DFT-r2SCAN gives V_S^{0} (next to 3 Cr and 1 Cu) in tetragonal CuZnCr4S8 in I-4m2, No. 119 (28-atom supercell) an average outward movement of the atoms coordinating the defect site of 0.251 angstrom and a largest displacement of a host atom of 0.553 angstrom. DFT-r2SCAN predicts that Hf3ZrNb2N6 in P-6m2 has a unit-cell parameter a of 3.084 angstrom and a lattice constant c of 16.52 angstrom. DFT-HSE06 predicts that Nb substituting for Zr in Sc3ZrSn2N2 in P3m1 (1 in 4) has a substitution energy of 1.1 eV. DFT-PBEsol gives Fe_Ni^{0} in L12 Fe3Ni (32-atom host supercell, Ni-rich regime) (remark: doubtful) an E_f of -0.1 eV. DFT-r2SCAN gives orthorhombic KVHFCl2 in Pmmm, No. 47 a density of states within about 0.4 eV of the Fermi energy of 0.312 states/eV per atom, a spin polarisation in the vicinity of the Fermi level of 100 % and a highest spin magnetic moment among all atomic sites of 1.820 μB. DFT (LDA) predicts that V_As^{0} (next to 2 Ga and 2 In) in tetragonal In2GaAl2As5 in I-4m2, No. 119 (50-atom supercell) (remark: doubtful) has a cell spin magnetic moment of 0.237 μB and a highest spin magnetic moment among all atomic sites of 0.049 μB. DFT-PBEsol predicts that monoclinic Nb8BC3 in C2/m, No. 12 has a cell volume per atom of 14 Å³/atom. DFT-PBEsol gives scheelite ErCrO4 a density of states within about 0.4 eV of the Fermi energy of 1.127 states/eV per atom and a highest spin magnetic moment among all atomic sites of 2.681 μB. DFT-HSE06 gives a slab cut parallel to the (11-20) plane of CaAuAs (around 11 Å in thickness, indices relative to the ordered structure's axes) a calculated band-gap energy of 0.0 eV. SevenNet-0 (machine-learned potential) predicts that C_N (site 1 of 3) in triclinic HfTi5N5 in P-1, No. 2 (1 in every 15 substituted) has a substitution energy of 1.8 eV. SCAN predicts that Cl_F (site 3 of 3) in monoclinic CaVF5 in C2/c, No. 15 (1 in every 20 substituted) has a cell spin magnetic moment of 8 μB and a highest spin magnetic moment among all atomic sites of 1.826 μB. r2SCAN+SOC predicts that I_Te (site 3 of 3) in trigonal ZrMoSeTe3 in P3m1, No. 156 (1 in every 12 substituted) (remark: doubtful: it includes the strain energy of another functional's geometry) has a substitution energy of -0.5 eV. r2SCAN+D3(BJ) gives orthorhombic ZrSnS3Se in Pmn21, No. 31 a unit-cell parameter a of 3.700 angstrom, a unit-cell edge length b of 6.508 angstrom and a lattice constant c of 11.99 angstrom. DFT-r2SCAN predicts that the (001) face of cubic NdP in Fm-3m, No. 225 (11.5 Å thick film) (remark: doubtful: the cell isn't fully relaxed) has an ionisation energy of 4.0 eV. HISS predicts that cubic Sc2O3 in Ia-3 has a calculated widest band gap in the vicinity of the Fermi level of 6.642 eV and a calculated energy of the lowest unoccupied state relative to the highest occupied state of 6.642 eV. In the lab, it shows a band gap of 5.9 eV (single crystal). DFT-r2SCAN gives V_O^{0} in tetragonal Sc4CNO2 in I4/mmm, No. 139 (pure-element reservoirs, 40-atom supercell) an E_f of 7.0 eV. DFT-PBEsol gives orthorhombic MnV4PtC2 in Immm, No. 71 (remark: doubtful: the cell and its end members may not have kept one structure) a ΔE_mix vs. Immm V5PtC2 and Immm Mn5PtC2 of -77.81 meV per atom. MS1 gives L12 TaRh3 in Pm-3m a calculated band-gap energy of 0.0 eV. DFT-HSE06 predicts that orthorhombic Pb4CdTe5 in Immm, No. 71 has a calculated band-gap energy of 0.5 eV. vdW-DF2 gives Cu2HfP2 in P-3m1 a density of states within about 0.2 eV of the Fermi energy of 0.120 states/eV per atom. DFT-r2SCAN predicts that the (10-10) surface of MgIn2P2 in P63/mmc (6.8 Å film) has a surface energy γ of 1.2 J/m2. r2SCAN+rVV10 gives the (001) face of cubic FeSeS in P213, No. 198 (5.5 Å thick film) an ionisation energy of 5.1 eV. DFT-PBEsol gives tetragonal Hf2NiAg3 in P4mm, No. 99 a bulk modulus B0 of 147 GPa. PBEsol+DMFT predicts that Ge_Si (site 3 of 3) in cubic Mn3Fe8Si5 in Pm-3m, No. 221 (10% Ge doping) has a largest local d moment surviving at long times in the paramagnet of 2.764 μB and a maximum short-time (τ = 0) d-shell moment of 3.082 μB. DFT-PBEsol predicts that the (110) surface of CaScSe2 in P4/mmm (11.2 Å film) has a surface energy γ of 0.4 J/m2. DFT-r2SCAN predicts that the (010) face of monoclinic Ag2Cr2SiS6 in C2/m, No. 12 (15.4 Å thick film) (remark: not the ground state) has an ionisation energy of 5.4 eV. DFT (LDA) gives the (10-10) face of hexagonal ScZr2Zn6 in P6/mmm, No. 191 (19.2 Å thick film) a density of states within about 0.2 eV of the Fermi energy of 0.925 states/eV per atom. GAM gives the (311) surface of TaW in Fd-3m (7.7 Å film) an E_vac − EF of 3.9 eV. DFT-HSE06 predicts that rhombohedral CsHSe in R3m, No. 160 (remark: doubtful: it includes the strain energy of another functional's geometry) has a formation enthalpy of -0.8 eV/atom. In experiments on CsHSe (Pm-3m), the formation enthalpy is -36.7 kcal/mol, or -0.53 eV/atom (298 K). DFT-r2SCAN gives tetragonal RbKMg2Sb2 in P4mm, No. 99 a cell volume per atom of 33 Å³/atom. DFT-r2SCAN predicts that Cd_In (6-fold site) in tetragonal In3S4 in I41/amd, No. 141 (1 in every 12 substituted) has an average bond length at the dopant site (6 nearest neighbors) of 2.707 angstrom and a relative change in volume per atom of -0.613 %. LDA+U+SOC gives P_O (2-fold site) in trigonal K3DyV2O8 in P-3m1, No. 164 (12.5% P doping) (remark: not the ground state) a calculated energy of the lowest unoccupied state relative to the highest occupied state of 0.000 eV.